First-principles data

Formula	Space group	Functional	Product of resistivity and electron mean free path along the least favourable axis [×10⁻¹⁶ Ω m²]
Ti3PdC	Cmcm	DFT (r2SCAN)	42.6